First-principles data

With r2SCAN meta-GGA, we obtain for MgTi3N (Pm-3m) a root mean square Fermi speed of 0.32 ×10⁶ m/s, a coupling weighted logarithmic mean phonon energy of 24 meV, a coupling weighted root mean square phonon energy of 30 meV, a lambda times mean square phonon energy of 310 meV², a phonon energy below which half of lambda lies of 24 meV and a highest phonon energy of 75 meV.
With r2SCAN meta-GGA, we obtain for perovskite CaNbO₃ a root mean square Fermi speed of 0.49 ×10⁶ m/s, a coupling weighted logarithmic mean phonon energy of 34 meV, a coupling weighted root mean square phonon energy of 44 meV, a lambda times mean square phonon energy of 650 meV², a phonon energy below which half of lambda lies of 37 meV and a highest phonon energy of 85 meV.
With r2SCAN meta-GGA, we obtain for ThNiIn (No. 189) a root mean square Fermi speed of 0.35 ×10⁶ m/s, a coupling weighted logarithmic mean phonon energy of 9.4 meV, a coupling weighted root mean square phonon energy of 11 meV, a lambda times mean square phonon energy of 53 meV², a phonon energy below which half of lambda lies of 10 meV and a highest phonon energy of 27 meV.
Calculations on 1T-TiTe2 (P-3m1) with PBEsol + SOC yield a root mean square Fermi speed of 0.45 ×10⁶ m/s, a states of both spins at Fermi level of 0.53 per eV per atom, an electron phonon coupling lambda of 0.37, a transport electron phonon coupling of 0.47, a phonon energy below which half of the transport coupling lies of 16 meV and a phonon energy below which half of the resistivity at 77 K lies of 15 meV.
Calculations on PrNiGe₂ (No. 63) with r2SCAN meta-GGA yield a root mean square Fermi speed of 0.59 ×10⁶ m/s, a coupling weighted logarithmic mean phonon energy of 15 meV, a coupling weighted root mean square phonon energy of 17 meV, a lambda times mean square phonon energy of 120 meV², a phonon energy below which half of lambda lies of 15 meV and a highest phonon energy of 33 meV.
Calculations on Sr₂PdPt₃Al₄ (No. 115) with r2SCAN meta-GGA yield a root mean square Fermi speed of 0.58 ×10⁶ m/s, a coupling weighted logarithmic mean phonon energy of 10 meV, a coupling weighted root mean square phonon energy of 17 meV, a lambda times mean square phonon energy of 130 meV², a phonon energy below which half of lambda lies of 9.2 meV and a highest phonon energy of 39 meV.
With PBEsol + SOC, we obtain for Th₂Tl (No. 140) a root mean square Fermi speed of 0.36 ×10⁶ m/s, a coupling weighted logarithmic mean phonon energy of 7.8 meV, a coupling weighted root mean square phonon energy of 8.7 meV, a lambda times mean square phonon energy of 31 meV², a phonon energy below which half of lambda lies of 8.0 meV and a highest phonon energy of 17 meV.
With PBEsol + SOC, we obtain for Ir₂Si (No. 62) a root mean square Fermi speed of 0.28 ×10⁶ m/s, a coupling weighted logarithmic mean phonon energy of 16 meV, a coupling weighted root mean square phonon energy of 19 meV, a lambda times mean square phonon energy of 160 meV², a phonon energy below which half of lambda lies of 14 meV and a highest phonon energy of 50 meV.
With r2SCAN meta-GGA, we obtain for L12 TiRh₃ a root mean square Fermi speed of 0.50 ×10⁶ m/s, a coupling weighted logarithmic mean phonon energy of 21 meV, a coupling weighted root mean square phonon energy of 22 meV, a lambda times mean square phonon energy of 200 meV², a phonon energy below which half of lambda lies of 21 meV and a highest phonon energy of 34 meV.
With r2SCAN meta-GGA, we obtain for ScPtGe (No. 62) a root mean square Fermi speed of 0.54 ×10⁶ m/s, a coupling weighted logarithmic mean phonon energy of 13 meV, a coupling weighted root mean square phonon energy of 16 meV, a lambda times mean square phonon energy of 120 meV², a phonon energy below which half of lambda lies of 13 meV and a highest phonon energy of 34 meV.
With r2SCAN meta-GGA, we obtain for rock-salt ThAs a root mean square Fermi speed of 0.63 ×10⁶ m/s, a coupling weighted logarithmic mean phonon energy of 12 meV, a coupling weighted root mean square phonon energy of 14 meV, a lambda times mean square phonon energy of 83 meV², a phonon energy below which half of lambda lies of 11 meV and a highest phonon energy of 24 meV.
With r2SCAN meta-GGA, we obtain for BaNi2Al9 (P6/mmm) a root mean square Fermi speed of 0.58 ×10⁶ m/s, a coupling weighted logarithmic mean phonon energy of 19 meV, a coupling weighted root mean square phonon energy of 24 meV, a lambda times mean square phonon energy of 250 meV², a phonon energy below which half of lambda lies of 22 meV and a highest phonon energy of 57 meV.
With r2SCAN meta-GGA, we obtain for Pd₇Se₄ (No. 18) a root mean square Fermi speed of 0.29 ×10⁶ m/s, a coupling weighted logarithmic mean phonon energy of 12 meV, a coupling weighted root mean square phonon energy of 15 meV, a lambda times mean square phonon energy of 84 meV², a phonon energy below which half of lambda lies of 11 meV and a highest phonon energy of 32 meV.
Calculations on Mg₅Ga₂ (No. 72) with r2SCAN meta-GGA yield a root mean square Fermi speed of 0.78 ×10⁶ m/s, a coupling weighted logarithmic mean phonon energy of 15 meV, a coupling weighted root mean square phonon energy of 19 meV, a lambda times mean square phonon energy of 150 meV², a phonon energy below which half of lambda lies of 15 meV and a highest phonon energy of 39 meV.
Calculations on Ti₄C₃O (No. 65) with r2SCAN meta-GGA yield a root mean square Fermi speed of 0.56 ×10⁶ m/s, a coupling weighted logarithmic mean phonon energy of 43 meV, a coupling weighted root mean square phonon energy of 52 meV, a lambda times mean square phonon energy of 990 meV², a phonon energy below which half of lambda lies of 42 meV and a highest phonon energy of 90 meV.
With r2SCAN meta-GGA, we obtain for Zr₆C₅O (No. 12) a root mean square Fermi speed of 0.74 ×10⁶ m/s, a coupling weighted logarithmic mean phonon energy of 40 meV, a coupling weighted root mean square phonon energy of 50 meV, a lambda times mean square phonon energy of 910 meV², a phonon energy below which half of lambda lies of 44 meV and a highest phonon energy of 81 meV.
Calculations on Pd₃Se₄ (No. 227) with r2SCAN meta-GGA yield a root mean square Fermi speed of 0.37 ×10⁶ m/s, a coupling weighted logarithmic mean phonon energy of 11 meV, a coupling weighted root mean square phonon energy of 16 meV, a lambda times mean square phonon energy of 100 meV², a phonon energy below which half of lambda lies of 13 meV and a highest phonon energy of 30 meV.
With PBEsol + SOC, we obtain for Y3Mg3Pt2Cu (P-62m) a root mean square Fermi speed of 0.34 ×10⁶ m/s, a coupling weighted logarithmic mean phonon energy of 12 meV, a coupling weighted root mean square phonon energy of 15 meV, a lambda times mean square phonon energy of 95 meV², a phonon energy below which half of lambda lies of 13 meV and a highest phonon energy of 36 meV.
Calculations on Tm₂Ni₂Sn (No. 127) with r2SCAN meta-GGA yield a root mean square Fermi speed of 0.49 ×10⁶ m/s, a coupling weighted logarithmic mean phonon energy of 12 meV, a coupling weighted root mean square phonon energy of 14 meV, a lambda times mean square phonon energy of 72 meV², a phonon energy below which half of lambda lies of 12 meV and a highest phonon energy of 24 meV.
Calculations on HoNi₂Si₂ (No. 139) with r2SCAN meta-GGA yield a root mean square Fermi speed of 0.47 ×10⁶ m/s, a coupling weighted logarithmic mean phonon energy of 20 meV, a coupling weighted root mean square phonon energy of 27 meV, a lambda times mean square phonon energy of 320 meV², a phonon energy below which half of lambda lies of 18 meV and a highest phonon energy of 50 meV.
With PBEsol + SOC, we obtain for WGe2 (I4/mmm) a root mean square Fermi speed of 0.42 ×10⁶ m/s, a coupling weighted logarithmic mean phonon energy of 17 meV, a coupling weighted root mean square phonon energy of 19 meV, a lambda times mean square phonon energy of 140 meV², a phonon energy below which half of lambda lies of 16 meV and a highest phonon energy of 34 meV.
Calculations on AuIn2 (Fm-3m) with r2SCAN meta-GGA yield a root mean square Fermi speed of 1.25 ×10⁶ m/s, a coupling weighted logarithmic mean phonon energy of 8.1 meV, a coupling weighted root mean square phonon energy of 11 meV, a lambda times mean square phonon energy of 46 meV², a phonon energy below which half of lambda lies of 9.1 meV and a highest phonon energy of 18 meV.
Calculations on ThCu₂ (No. 191) with PBEsol + SOC yield a root mean square Fermi speed of 0.44 ×10⁶ m/s, a coupling weighted logarithmic mean phonon energy of 9.1 meV, a coupling weighted root mean square phonon energy of 12 meV, a lambda times mean square phonon energy of 67 meV², a phonon energy below which half of lambda lies of 10 meV and a highest phonon energy of 26 meV.
Calculations on Ba₃Ir₄Sn₄ (No. 217) with r2SCAN meta-GGA yield a root mean square Fermi speed of 0.31 ×10⁶ m/s, a coupling weighted logarithmic mean phonon energy of 11 meV, a coupling weighted root mean square phonon energy of 13 meV, a lambda times mean square phonon energy of 78 meV², a phonon energy below which half of lambda lies of 11 meV and a highest phonon energy of 26 meV.
Calculations on Pt₂Te (No. 194) with PBEsol + SOC yield a root mean square Fermi speed of 0.61 ×10⁶ m/s, a coupling weighted logarithmic mean phonon energy of 11 meV, a coupling weighted root mean square phonon energy of 13 meV, a lambda times mean square phonon energy of 78 meV², a phonon energy below which half of lambda lies of 11 meV and a highest phonon energy of 24 meV.
With r2SCAN meta-GGA, we obtain for Ba₂ZnIn₃ (No. 8) a root mean square Fermi speed of 0.49 ×10⁶ m/s, a coupling weighted logarithmic mean phonon energy of 8.9 meV, a coupling weighted root mean square phonon energy of 10 meV, a lambda times mean square phonon energy of 45 meV², a phonon energy below which half of lambda lies of 9.1 meV and a highest phonon energy of 18 meV.
Calculations on TaW (No. 11) with r2SCAN meta-GGA yield a root mean square Fermi speed of 0.68 ×10⁶ m/s, a coupling weighted logarithmic mean phonon energy of 15 meV, a coupling weighted root mean square phonon energy of 18 meV, a lambda times mean square phonon energy of 130 meV², a phonon energy below which half of lambda lies of 18 meV and a highest phonon energy of 26 meV.
With r2SCAN meta-GGA, we obtain for Tm₂Au₂Sn (No. 136) a root mean square Fermi speed of 0.57 ×10⁶ m/s, a coupling weighted logarithmic mean phonon energy of 7.5 meV, a coupling weighted root mean square phonon energy of 9.1 meV, a lambda times mean square phonon energy of 34 meV², a phonon energy below which half of lambda lies of 7.7 meV and a highest phonon energy of 19 meV.
Calculations on Sr4Bi3 (I-43d) with r2SCAN meta-GGA yield a root mean square Fermi speed of 0.23 ×10⁶ m/s, a coupling weighted logarithmic mean phonon energy of 6.8 meV, a coupling weighted root mean square phonon energy of 8.6 meV, a lambda times mean square phonon energy of 34 meV², a phonon energy below which half of lambda lies of 6.6 meV and a highest phonon energy of 15 meV.
With r2SCAN meta-GGA, we obtain for CaHg2 (P6/mmm) a root mean square Fermi speed of 0.80 ×10⁶ m/s, a coupling weighted logarithmic mean phonon energy of 5.9 meV, a coupling weighted root mean square phonon energy of 9.1 meV, a lambda times mean square phonon energy of 40 meV², a phonon energy below which half of lambda lies of 4.7 meV and a highest phonon energy of 25 meV.
With r2SCAN meta-GGA, we obtain for LaPdCuGe₂ (No. 119) a root mean square Fermi speed of 0.77 ×10⁶ m/s, a coupling weighted logarithmic mean phonon energy of 12 meV, a coupling weighted root mean square phonon energy of 15 meV, a lambda times mean square phonon energy of 88 meV², a phonon energy below which half of lambda lies of 12 meV and a highest phonon energy of 28 meV.
With PBEsol + SOC, we obtain for LiPtGa2 (Fm-3m) a root mean square Fermi speed of 1.02 ×10⁶ m/s, a coupling weighted logarithmic mean phonon energy of 11 meV, a coupling weighted root mean square phonon energy of 17 meV, a lambda times mean square phonon energy of 130 meV², a phonon energy below which half of lambda lies of 11 meV and a highest phonon energy of 46 meV.